Calculated properties

According to DFT-PBEsol, tetragonal ZrAl<sub>3</sub>(100) (t<sub>film</sub> = 8.0 Å) has a density of states within about 0.2 eV of the Fermi energy of 0.540 states/eV per atom.
At the DFT-PBE level, N substituting for O (next to 3 Ca and 3 Sr) in Sr2CaO3 (P-3m1) (under -2.4% of biaxial strain in the (0001) plane ({111} on the underlying cubic axes), 8.33% N) shows a cell parameter a of 3.508 Å, a c-axis lattice parameter of 9.009 Å, an average distance from the impurity site to the 6 nearest atoms of 2.535 Å and a ΔV<sub>atom</sub>/V<sub>atom</sub> of 0.727 %.
At the PW91 level, orthorhombic MnCoP (Pnma) (remark: doubtful: it includes the strain energy of another functional's geometry) shows a heat of formation of -0.63 eV atom⁻¹.
At the DFT-r2SCAN level, Sn2Si3Ge5C10 (C2) shows a hole conductivity effective mass (directional harmonic mean) of 0.409 m_0 and a ΔH<sub>mix</sub> relative to SnSi<sub>4</sub>C<sub>5</sub> (I-4m2) and SnGe<sub>4</sub>C<sub>5</sub> (I-4m2) of 9.510 meV per atom.
According to rSCAN, Ti2MnFe9N3 (P-3m1) (remark: doubtful) has a computed E<sub>g</sub> of 0.00 eV.
At the DFT-PBE level, the (11-20) surface of In3NAs2 (P3m1) (4.0 Å film) (remark: doubtful: it includes the strain energy of another functional's geometry) shows a surface energy per unit area of 0.22 J/m².
At the DFT-PBE level, a 2D slab of Sn<sub>3</sub>Se<sub>2</sub>S<sub>2</sub>O<sub>2</sub> shows an electron affinity of 4.62 eV.
According to DFT (LDA), monoclinic In<sub>2</sub>Al<sub>2</sub>PAs<sub>3</sub>(010) (Cm) (t<sub>film</sub> = 6.1 Å) has a computed E<sub>g</sub> of 0.38 eV.
According to DFT-PBEsol, As substituting for Se in Cd2HgSeTe2 (P3m1) (1 in 4) has a substitutional energy of 1.61 eV.
At the DFT-PBE level, the (110) surface of Nb2CN (P4/mmm) (6.6 Å film) shows a computed E<sub>g</sub> of 0.00 eV.
According to DFT-PBEsol, a (0001)-oriented slab of AgMg<sub>3</sub> (thickness ≈ 12 Å) (remark: doubtful) has a density of states within about 0.2 eV of the Fermi energy of 0.410 states/eV per atom.
According to PBE+D3(BJ), trigonal Al<sub>2</sub>AsBi (P3m1) has a computed width of the largest electronic gap close to E<sub>F</sub> of 0.214 eV and a computed occupied-unoccupied gap of 0.000 eV.
According to DFT-PBEsol, cubic InGa<sub>3</sub>Sb<sub>4</sub> (P-43m) (remark: doubtful) has a polycrystalline shear wave velocity of 1.725 km/s and an elastic-constant Debye temperature T<sub>D</sub> of 185.8 K.
According to vdW-DF-C09, rhombohedral Zr<sub>3</sub>C<sub>2</sub>(0001) (R-3c) (t<sub>film</sub> = 8.0 Å) has a density of states within about 0.4 eV of the Fermi energy of 0.892 states/eV per atom.
At the PET-OMat-S (machine-learned potential) level, a tin-on-antimony substitution (Sn<sub>Sb</sub>) in tetragonal CuMnSb (I-4m2) (sublattice concentration 1/8) (remark: doubtful) shows a substitutional energy of -0.20 eV.
At the DFT-PBE level, a neutral silicon antisite on the titanium site (Si<sub>Ti</sub>) (site 1 of 2) in orthorhombic ZrTi<sub>3</sub>Si<sub>8</sub> (C222) (pure-element reservoirs, 24-atom supercell) (remark: doubtful: it includes the strain energy of another functional's geometry) shows a ΔE<sub>f</sub> of 4.02 eV.
According to DFT-HSE06, rhombohedral Al<sub>3</sub>InAsSb<sub>3</sub> (R3m) has a computed E<sub>g</sub> of 1.15 eV.
At the GW (G₀W₀@PBE) level, monoclinic In<sub>2</sub>GaAlN<sub>4</sub> (Cm) shows a computed E<sub>g</sub> of 1.39 eV.
According to PBE+U, LaBi2FeO6 (R3) has a maximum local spin moment of 3.886 Bohr magnetons.
According to DFT-PBEsol, triclinic Hf<sub>2</sub>ZrSi<sub>3</sub>O<sub>12</sub> (P1) has a hole conductivity effective mass (directional harmonic mean) of 2.457 m_0 and a ΔH<sub>mix</sub> relative to HfSiO<sub>4</sub> (P2) and ZrSiO<sub>4</sub> (P2) of -0.592 meV per atom.
According to PET-OMat-S (machine-learned potential), rhombohedral Mg<sub>5</sub>S<sub>3</sub>Se<sub>2</sub>(11-20) (R3m) (t<sub>film</sub> = 4.1 Å) has a surface energy per unit area of 0.39 J/m².
At the DFT-HSE06 level, tetragonal ScInN<sub>2</sub> (P4/mmm) shows a computed minimum direct band gap of 2.127 eV.
According to DFT-r2SCAN, a selenium-on-nitrogen substitution (Se<sub>N</sub>) (site 4 of 6) in monoclinic HfZr<sub>4</sub>TiN<sub>6</sub> (Cm) (with 8.33% selenium) has a cell parameter a of 12.44 Å, a b-axis lattice constant of 3.204 Å, a c-axis lattice parameter of 7.820 Å, an average distance from the impurity site to the 6 nearest atoms of 2.507 Å and a ΔV<sub>atom</sub>/V<sub>atom</sub> of 6.083 %.
At the DFT-PBEsol level, L10 NiFe(110) (P4/mmm) (t<sub>film</sub> = 7.1 Å) shows a density of states within about 0.2 eV of the Fermi energy of 1.086 states/eV per atom and a maximum local spin moment of 2.983 Bohr magnetons.
At the DFT-PBEsol level, orthorhombic Ba<sub>2</sub>CdAs<sub>2</sub>(100) (Cmc2<sub>1</sub>) (t<sub>film</sub> = 9.1 Å) shows an average nearest-neighbour interatomic distance of 2.851 Å, a slab thickness d between the centres of the outermost atoms of 7.188 Å and a shortest interatomic distance of 2.620 Å.
At the SevenNet-l3i5 (machine-learned potential) level, rhombohedral Pd<sub>3</sub>Ni<sub>4</sub> (R-3m) shows a bulk modulus of 182 GPa.
According to DFT-PBE, triclinic HfSnSi<sub>2</sub>O<sub>8</sub> (P1) (remark: doubtful) has a hole conductivity effective mass (directional harmonic mean) of 3.485 m_0.
At the DFT-PBE level, hexagonal SnSiC<sub>2</sub>(11-20) (P6<sub>3</sub>mc) (t<sub>film</sub> = 8.4 Å) shows a surface energy per unit area of 1.72 J/m².
According to DFT-PBE, orthorhombic TaVO<sub>5</sub> (Pmc2<sub>1</sub>) has a heat of formation of -2.50 eV atom⁻¹.
At the PET-OMAD-S (machine-learned potential) level, orthorhombic Ta<sub>2</sub>NbCN<sub>2</sub> (Amm2) shows a lowest zone-center optical phonon frequency (negative if imaginary) of 164.1 cm⁻¹.
At the DFT-PBE level, a neutral vacant nitrogen site (Va<sub>N</sub>) (site 3 of 4) in trigonal TiMo<sub>7</sub>N<sub>8</sub> (P3m1) (pure-element reservoirs, 32-atom supercell) (remark: doubtful: it includes the strain energy of another functional's geometry) shows a ΔE<sub>f</sub> of 1.87 eV.
At the DFT-PBE level, cubic HfSiO<sub>4</sub>(110) (F-43m) (t<sub>film</sub> = 8.7 Å) (remark: doubtful: it includes the strain energy of another functional's geometry) shows a surface energy per unit area of 1.57 J/m².